Calculated properties

- Ba3MgRhO6 (R-3c): DFT-HSE06 calculated band gap 1.58 eV
- PbCuNiF6 (P-31c): r²SCAN+U electron density of states mass 27 m_e, effective density of conduction states at 300 K 3.6e+21 per cm³, distance to the next conduction band of its spin 0.00 eV, hole mass 27 m_e, hole density of states mass 16 m_e, effective density of valence states at 300 K 1.6e+21 per cm³